First-principles data

VCuSb (P4/nmm) by r2SCAN meta-GGA => states at Fermi level with spin-orbit coupling 0.60 per eV per atom
LaMnOTe2 (No. 12) by r2SCAN meta-GGA => states at Fermi level with spin-orbit coupling 0.22 per eV per atom
Y-Pd-Pt compound Y2PdPt (No. 26) by r2SCAN meta-GGA => states at Fermi level with spin-orbit coupling 0.60 per eV per atom
LaYPt4 (F-43m) by r2SCAN meta-GGA => states at Fermi level with spin-orbit coupling 0.28 per eV per atom, cohesive energy with spin-orbit coupling 5.88 eV/atom
V-W-Al compound V6W5Al (No. 65) by r2SCAN meta-GGA => states at Fermi level with spin-orbit coupling 0.91 per eV per atom, cohesive energy with spin-orbit coupling 5.88 eV/atom
Mg-In-Bi compound Mg8In2Bi (No. 12) by r2SCAN meta-GGA => states at Fermi level with spin-orbit coupling 0.41 per eV per atom
Hf-V-Ru compound Hf2V3Ru (No. 194) by r2SCAN meta-GGA => states at Fermi level with spin-orbit coupling 0.63 per eV per atom, cohesive energy with spin-orbit coupling 5.67 eV/atom
AsSb2Sc5 (No. 62) by r2SCAN meta-GGA => states at Fermi level with spin-orbit coupling 0.72 per eV per atom
SrRh6Sn3Sb (strontium rhodium tin antimonide) (No. 187) by r2SCAN meta-GGA => states at Fermi level with spin-orbit coupling 0.36 per eV per atom
LiAu4Al (C2/m) by r2SCAN meta-GGA => states at Fermi level with spin-orbit coupling 0.25 per eV per atom
W-Ni-Al compound WNi15Al4 (No. 123) by r2SCAN meta-GGA => states at Fermi level with spin-orbit coupling 0.44 per eV per atom, cohesive energy with spin-orbit coupling 4.88 eV/atom
Sc-Ag-Sn compound ScAgSn2 (No. 123) by r2SCAN meta-GGA => states at Fermi level with spin-orbit coupling 0.44 per eV per atom
ScCoSb (scandium cobalt antimonide) (No. 216) by r2SCAN meta-GGA => states at Fermi level with spin-orbit coupling 1.06 per eV per atom
Mg3Sb (magnesium antimonide) (No. 221) by r2SCAN meta-GGA => states at Fermi level with spin-orbit coupling 0.37 per eV per atom
LaBiSe (lanthanum bismuth selenide) (No. 139) by r2SCAN+rVV10 => states at Fermi level with spin-orbit coupling 0.13 per eV per atom
La-Fe-Sn compound La2FeSn2 (No. 12) by r2SCAN meta-GGA => states at Fermi level with spin-orbit coupling 0.47 per eV per atom
NaTl2Cu2F7 (sodium thallium copper fluoride) (No. 139) by r2SCAN meta-GGA => states at Fermi level with spin-orbit coupling 0.15 per eV per atom
Au-Al-Sn compound Au8Al2Sn (No. 12) by r2SCAN meta-GGA => states at Fermi level with spin-orbit coupling 0.25 per eV per atom
Nb3V8Sb (P3m1) by r2SCAN meta-GGA => states at Fermi level with spin-orbit coupling 1.07 per eV per atom
Mg-Ru-Sn compound MgRuSn (No. 74) by r2SCAN meta-GGA => states at Fermi level with spin-orbit coupling 0.41 per eV per atom
Y-Co-Bi compound Y3CoBi (No. 11) by r2SCAN+rVV10 => states at Fermi level with spin-orbit coupling 0.74 per eV per atom
TaVW2S8 (tantalum vanadium tungsten sulfide) (No. 25) by r2SCAN+rVV10 => states at Fermi level with spin-orbit coupling 0.30 per eV per atom, cohesive energy with spin-orbit coupling 5.43 eV/atom
BaPd2SnAs (barium palladium tin arsenide) (No. 129) by r2SCAN meta-GGA => states at Fermi level with spin-orbit coupling 0.51 per eV per atom
W-Pd compound WPd7 (No. 139) by r2SCAN meta-GGA => states at Fermi level with spin-orbit coupling 0.66 per eV per atom